1. SrCaSn (space group Pnma): GW (G0W0 from r²SCAN) calculated energy band gap 0.84 eV
2. Ce2SnBr8 (space group C2/m): HSE06 calculated energy band gap 3.15 eV
3. K2AgIrCl6 (space group R-3, rhombohedral): HSE06 calculated energy band gap 2.58 eV
4. TiCoGa (space group P-62m, hexagonal): r2SCAN calculated energy band gap 0.00 eV
5. Lu(NO3)(OH)2 (space group P2_1, monoclinic): HSE06 calculated energy band gap 5.61 eV
6. LuCuW2O8 (space group P2/c, monoclinic): HSE06 calculated energy band gap 2.07 eV
7. RbCoPuS3 (space group Cmcm, orthorhombic): r2SCAN calculated energy band gap 0.00 eV
8. KAuZrSe3 (space group P21/m): r²SCAN+rVV10 calculated energy band gap 0.52 eV
9. La5FeAg2 (space group Pbam, orthorhombic): r2SCAN calculated energy band gap 0.00 eV
10. Cs3Fe2S4 (space group Pnma, orthorhombic): HSE06 calculated energy band gap 2.71 eV
11. Zn6GaAl12 (space group R-3): r2SCAN calculated energy band gap 0.00 eV
12. MnZr4Te8 (space group C2/m, monoclinic): r²SCAN+rVV10 calculated energy band gap 0.00 eV
13. Tl2Cu2S3 (space group Pnma, orthorhombic): HSE06 calculated energy band gap 0.85 eV
14. ZnAlPSe (space group R3m, rhombohedral): HSE06 calculated energy band gap 2.91 eV
15. Cs2AuCl (space group Cmcm, orthorhombic): HSE06 calculated energy band gap 0.88 eV
16. Sr2PtBr (space group P21/m): HSE06 calculated energy band gap 0.00 eV
17. La2PdInO6 (space group P2_1/c, monoclinic): r2SCAN calculated energy band gap 0.67 eV
18. C13H16N2O6 (space group P-1, triclinic): HSE06 calculated energy band gap 4.46 eV
19. BaLa2FeN4 (space group Cmcm, orthorhombic): HSE06 calculated energy band gap 0.69 eV
20. Zn2TaMoO6 (space group P2_1/m, monoclinic): HSE06 calculated energy band gap 2.56 eV
21. LiAlVF6 (space group P-31c): HSE06 calculated energy band gap 4.74 eV
22. La6MnGe2S14 (space group P3, trigonal): HSE06 calculated energy band gap 2.55 eV
23. Na2SrOsCl8 (space group P2/m, monoclinic): HSE06 calculated energy band gap 1.89 eV
24. Cs3Ba(PO4)2 (space group C2/m, monoclinic): HSE06 calculated energy band gap 0.42 eV
25. Te3Se (space group Im-3m, cubic): HSE06 calculated energy band gap 0.00 eV
26. Rb3Na2NpF9 (space group P-3m1, trigonal): r2SCAN calculated energy band gap 2.02 eV
27. Na2CaHf3O8 (space group R3m, rhombohedral): HSE06 calculated energy band gap 5.75 eV
28. Ba2Pd6BiP (space group Pmmn, orthorhombic): r2SCAN calculated energy band gap 0.00 eV
29. Y3NbN4 (space group Cmmm): HSE06 calculated energy band gap 0.00 eV
30. CaAl7 (space group Fm-3m, cubic): r2SCAN calculated energy band gap 0.00 eV
31. BaBAsO5 (space group P3_121, trigonal): GW (G0W0 from r²SCAN) calculated energy band gap 7.24 eV
32. Ti3NbN4 (space group Pm-3m): r2SCAN calculated energy band gap 0.00 eV